First-principles data

Calculations on Sc2Te (001) in Pnma, no. 62 (top layer a half layer of Sc, then Te, Sc, Te, Sc, Sc, Sc, ScTe, ScTe, Sc, Sc, Sc, Te, Sc, Te, 2 Sc and Te) with DFT (r2SCAN) yield a WF of 3.57 eV.
Calculations on the (10-12) surface of Sr2PtGa3 in P-6m2 (ending in 2 Ga over Sr) with DFT (r2SCAN) yield a WF of 3.36 eV.
Calculations on a (010) slab of ZrSb2 (zirconium diantimonide) in Pnnm, no. 58 (top layer a half layer of Sb, then Sb and Zr) with DFT (r2SCAN) yield a WF of 4.64 eV.
With DFT (r2SCAN), we obtain for the (100) surface of Sr2NiScPO3 in P4/nmm (ending in Sr2NiScPO3 over Sr2NiScPO3) a WF of 2.76 eV.
Calculations on Sc3CuO (001) in Cmcm, no. 63 (top layer ScCu, then Sc) with DFT (r2SCAN) yield a WF of 3.50 eV.
Calculations on Y6Bi2SbTe3 (001) in C2/m, no. 12 (top layer Y, then Te) with r²SCAN+rVV10 yield a WF of 3.30 eV.
Calculations on MnFeSi (11-20) in P-62m, no. 189 (top layer 2 Fe, then 3 Si) with DFT (r2SCAN) yield a WF of 4.07 eV.
Calculations on YbCu4Cd (111) in F-43m, no. 216 (top layer a half layer of Cd, then 3 Cu) with DFT (r2SCAN) yield a WF of 3.90 eV.